Simulation summary

platinum (Pt) (space group Fm-3m), kink on the close-packed B-type step (triangular microfacet) on the (111) surface, averaged over platinum atoms having 11 neighbors within a 3.32 Å radius, from high-index (13 15 7) without reconstruction, 9.7 Å between kinks, terraces of width 8.0 Å by PBEsol => outward displacement from the bulk site (normal to the vicinal surface) 0.13 Å, mean change in its bond lengths from the bulk 0.4 %, centre of its occupied d states (relative to the Fermi level) -3.12 eV
columbium (Nb) (space group Im-3m), Bᵢ diffusion, p(B₂H₆) = p(H₂) = 1 bar, assuming a dilute solution and no compound formation by PBEsol + harmonic transition-state theory on rescaled r²SCAN geometries and vibrations (remark: the same calculation in r2SCAN missed its lab check on diffusivities; beyond the dilute limit, so only a formal value) => log10 of the permeability in atoms/(m s) (100 °C) 15.6, log10 of the permeability in atoms/(m s) (400 °C) 21.0, log10 of the permeability in atoms/(m s) (800 °C) 23.6
antipolar orthorhombic (Pbca) ZrO2 with Si on 3.12% of the cation sites and Ti on 3.12% of the cation sites, stress-free, one quasi-random Zr30SiTiO64 cell by r²SCAN+rVV10 => volume per cation site 33.26 Å³
titanium tantalum nitride TiTaN₂ (space group I4₁/amd), vacancy-mediated platinum diffusion, ordered-alloy cell, substitutional defect at N as a complex with a N monovacancy by r2SCAN => Bader charge of Pt (in the lowest state) -1.66 e, magnetic moment of Pt (in the lowest state) 0 μB, relaxation volume (in the lowest state) 14.5 Å³, shortest Pt-Ti distance (in the lowest state) 2.30 Å, shortest Pt-Ta distance (in the lowest state) 2.47 Å, shortest Pt-N distance (in the lowest state) 2.92 Å
amorphous In-Ga-Zn-O (In:Ga:Zn = 1:1:4), O atom (bonded to 1 In, 1 Ga and 2 Zn; 2.93 Å from the defect) at an O vacancy holding one H (charge -1; as H on metal; the missing O was bonded to 1 In, 1 Ga and 2 Zn; nearest metals Ga at 1.9 Å, Zn at 2.1 Å, In at 2.4 Å, Zn at 2.6 Å and In at 3.3 Å) by LAK on r²SCAN geometries (remark: such values missed their lab check; a learned potential made the glass; it may ionize in a larger cell; metals trap two of the electrons, and in HSE06 such forms are almost never as stable as charge +1) => quadrupole coupling C_Q of ¹⁷O -2.42 MHz
hafnium zirconate (HfZrO₄) (space group Pc), oxygen-site sulfur, at an O site coordinated by 1 Hf and 2 Zr (mean distance 2.11 Å), magnetic moment 0 μB in charge state 0 and 1 μB in charge state -1, metastable configuration in charge state 0 by r2SCAN => mass-weighted displacement ΔQ between the charge states (0/-1) 1.21 amu^½ Å, largest displacement of an atom between the charge states (0/-1) 0.10 Å
titanium aluminum nitride Ti₂AlN (space group P6₃/mmc), titanium-site magnesium by r2SCAN => Bader charge of Mg 1.64 e, magnetic moment of Mg 0 μB, relaxation volume 3.1 Å³, shortest Mg-N distance 2.15 Å
polar orthorhombic (Pca21) Hf0.5Zr0.5O2 with La on 6.25% of the cation sites and Ta on 6.25% of the cation sites, (001) film at -2% biaxial strain, one quasi-random Hf14Zr14La2Ta2O64 cell, uniform polarization reversal with the polar and spacer layers swapping roles by r²SCAN+rVV10 (remark: not checked against measurements) => switching barrier 47.3 meV per formula unit, energy of the reversed state relative to the start, with the dopants left in place -4.3 meV per formula unit, spontaneous polarization (half the charge switched along c) 57.6 μC/cm²